At the r2SCAN meta-GGA level, a neutral Al vacancy in UPd2Al3 (P6/mmm) (Al-rich) shows a defect formation energy of 2.20 eV.
According to r2SCAN meta-GGA, MgTi (P4/nmm) has an elongation of the Wulff shape of 1, a flatness of the Wulff polyhedron of 1.247, a proportion of the equilibrium particle surface occupied by the dominant facet type of 29 %, an average surface energy γ_avg of the Wulff particle of 1.11 J/m^2, a nanoparticle formation energy (size 5 nm) of 0.235 eV/atom and a sphericity of the equilibrium crystal shape of 0.92.
At the G0W0 with spin-orbit coupling level, Sc₃Ga₅O₁₂ (Ia3̄d) shows a computed band-gap energy of 6.28 eV.
At the r2SCAN meta-GGA level, Fe₅B₆(131) (Cmmm) (no spin) shows an E_surf of 1.97 J/m^2.
At the r2SCAN+rVV10 level, Sr₂BiRuO₆ (C2/m) shows a computed band-gap energy of 0.64 eV.
According to r2SCAN meta-GGA, Mg3Rh (P63cm) has a heat of formation of -0.34 eV/atom.
At the r2SCAN meta-GGA level, MnFe₄(010) (Fmmm) shows an electron work function of 4.51 eV.
At the r2SCAN meta-GGA level, ZnZrNb₂O₈ (P2/c) shows a heat of formation of -2.92 eV/atom.
At the r2SCAN meta-GGA level, DyPaO₄(213) (I4₁/amd) shows an E_surf of 1.20 J/m^2.
According to r2SCAN meta-GGA, the (01-15) surface of TiNb2C2 (R-3m) (remark: on (01−15), next to Nb) has a DFT-r2SCAN reaction barrier for H₂O dissociation from the adsorbed molecular precursor of 0.13 eV, a transition-state energy E_TS for dissociative adsorption of H₂O (r²SCAN) of -0.665 eV and a final-state energy for H₂O dissociation onto adjacent sites (r2SCAN) of -2.60 eV.
At the GW (G0W0 from r2SCAN) level, Li₅AlSi₂O₈ (P2₁) shows a computed band-gap energy of 8.35 eV.
At the HSE06 hybrid DFT level, Ca₃Ga₂P₄ (C2/c) shows a computed direct band gap of 1.76 eV.
At the r2SCAN meta-GGA level, rutile PdO₂ shows a V/N of 10.7 Å3/atom.
According to the study of adsorption in HSE06+D4 (starting from r2SCAN+rVV10's structures), CdI2-type ZrSe₂(0001) (remark: at this coverage) has a hydrogen adsorption energy E_ads at the HSE06-D4 level of 1.13 eV.
At the r2SCAN meta-GGA level, Cu₈Ag(211) (I4/mmm) shows an electron work function of 4.48 eV.
According to r2SCAN meta-GGA, 10H-ZnS has a shallow-donor binding energy in the hydrogenic effective-mass approximation of 40.4 meV, a donor Bohr radius of 20.9 Å and an ε_static (point-charge screening) of 8.5.